First-principles data

formula	space group	case	functional	remark	result	observed
Ca2N	R-3m	(11-20) surface, 9.0 Å film	GGA-PBE	-	DOS near E_F (about ±0.2 eV) 0.342 states/eV per atom	-
NaGaGe₂O₆	No. 15	-	GGA-PBEsol	-	electron band mass 0.32 m₀	-
Na₄SnS₄ (sodium tetrathiostannate)	No. 114	(001) surface, 14.0 Å film	GGA-PBE	-	IP 5.9 eV	-
ordered Hf₀.₅Zr₀.₅O₂(010) surface	No. 65	6.9 Å film	GGA-PBE	-	electron affinity 3.7 eV	-
silicon-I	-	Fᵢ⁰ defect, 32-atom cell	GGA-PBEsol	-	maximum change in position of a host atom 0.582 Å	-
Ti4Ni4GeSi3	Pm	Ag substituting for Ni (site 1 of 4), 12.5% Ag	GGA-PBEsol	-	unit cell dimension a 6.154 Å; b-axis lattice constant 3.674 Å; lattice parameter c 7.062 Å; doped-site bond distance d_avg, averaged over the 12 nearest neighbours 2.694 Å; change in average atomic volume 2.478 %	-
zinc blende cadmium selenide	-	-	GGA-PBEsol	-	computed band gap 0.4 eV	band gap = 1.77 eV (cubic, 0 K value)
WSBr	No. 216	vanadium dopant on a W site, 1 in 8	BLYP	doubtful	total spin magnetic moment of the cell 1 μB; max. atomic spin moment m_s 0.582 μB	-
Cd₄Mg₂S₃Se₃	No. 164	V_Se⁰ defect (site 2 of 2), 36-atom cell, from the pure elements	MS2	doubtful: it includes the strain energy of another functional's geometry	E_f 2.3 eV	-
ordered Ga₀.₇₅Al₀.₂₅P₀.₂₅As₀.₇₅	No. 6	V_Al⁰ defect, 32-atom cell	GGA-PBEsol	-	average outward breathing displacement of the defect's nearest neighbours -0.228 Å; maximum change in position of a host atom 0.280 Å	-
WZrS₃Te	-	2D slab	GGA-PBEsol	-	unit cell dimension a 3.389 Å; b-axis lattice constant 5.963 Å; mean nearest-neighbour (NN) spacing 2.490 Å; geometric thickness (center to center of the outermost atoms) 3.535 Å; mean bond length at the Te site for 3-fold coordination 2.798 Å	-
ordered Sn₂Si₀.₅Ge₀.₅N₄	No. 6	Al_Sn defect (site 3 of 4), 25% Al	HSE	doubtful	total spin magnetic moment of the cell 1 μB	-
ordered Ta₀.₂₅Nb₀.₇₅(110) surface	No. 225	6.9 Å film	GGA-PBEsol	-	mean nearest-neighbour (NN) spacing 2.784 Å; film thickness t from the outermost nuclear positions 4.541 Å; shortest nearest-neighbor distance 2.765 Å	-
Te (tellurium)	No. 152	(0001) surface, 11.9 Å film	GGA-PBEsol	doubtful	computed band gap 0.2 eV	bulk Te (P3121): band gap = 0.33 eV (298 K)
TaMn₂Al(110) surface	No. 225	8.4 Å film	DFT-LDA	doubtful: it includes the strain energy of another functional's geometry	specific surface energy 3.1 J/m²	-
rhodochrosite (manganese(II) carbonate)	No. 167	Cu_Mn defect, 1 in 8	SCAN	-	total spin magnetic moment of the cell 4 μB; max. atomic spin moment m_s 4.572 μB	-
ordered Sb₂Se₁.₅Te₁.₅	No. 6	-	PBE+D3(BJ)	-	computed smallest direct gap 0.600 eV	-
CrPS₄ (chromium thiophosphate)	No. 12	2D slab, 1 layer	rev-vdW-DF2	-	max. atomic spin moment m_s 2.777 μB	-
half-Heusler ZrCoBi(110) surface	-	11.0 Å film	SCAN	doubtful: it includes the strain energy of another functional's geometry	specific surface energy 1.7 J/m²	-
SnSiGe2S4Se4	Pm	-	PBE+D3(BJ)	-	cell volume per atom 21 Å³/atom	-
C40 VSi2	P6422	(0001) surface, 10.5 Å film	GGA-PBEsol	-	workfunction 4.2 eV	VSi2 (P6222): work function = 3.2 eV (298 K)
ordered In₀.₅Al₀.₅P₀.₅As₀.₅(112̄0) surface	No. 156	10.3 Å film	RPBE	-	IP 5.1 eV	-
YO (yttrium monoxide)	No. 225	(001) surface, 12.1 Å film	GGA-PBE	-	workfunction 2.6 eV	-
Co2NiSn2S2	C2/m	-	SevenNet-l3i5 (machine-learned potential)	-	transverse elastic wave velocity in the polycrystal 2.033 km s⁻¹; Debye temperature Θ_D from the average sound velocity 269.3 K	-
Ir₃PtAg₄	No. 187	-	GGA-PBE	doubtful	ΔE_mix vs. P6̄m2 IrAg and P6̄m2 PtAg 12.66 meV atom⁻¹	-
GeO2	I41/amd	neutral Ge vacancy, 30-atom cell, Ge-rich	PET-OMat-S (machine-learned potential)	-	E_f 10.6 eV	-
ordered Sn₀.₅Ge₀.₂₅Si₀.₂₅O₂	No. 10	-	GGA-PBE	-	mean bond length at the Ge site for 6-fold coordination 1.934 Å; mean bond length at the Sn site for 6-fold coordination 2.064 Å	-
beta-Ge3N4	P63/m	(0001) surface, 7.7 Å film	PET-OMAD-S (machine-learned potential)	-	specific surface energy 2.1 J/m²	-
BaPbSSe	No. 160	V_Pb⁰ defect, 28-atom cell, from the pure elements	LAK	doubtful: it includes the strain energy of another functional's geometry	E_f 4.0 eV	-
ordered Sn₀.₁₂₅Ge₀.₆₂₅Si₀.₂₅	No. 160	V_Ge⁰ defect (site 2 of 5), 32-atom cell	GGA-PBE	-	DOS near E_F (about ±0.4 eV) 0.186 states/eV per atom	-
ordered Hf₀.₅Ti₀.₅Si₂(010) surface	No. 38	5.4 Å film	GGA-PBEsol	-	specific surface energy 2.3 J/m²	-
BaH2	Pnma	-	GGA-PBE	doubtful: it includes the strain energy of another functional's geometry	formation energy from the elements -0.5 eV/atom	formation enthalpy = -172 kJ/mol, or -0.594 eV/atom (α, PbCl2 type, 298 K)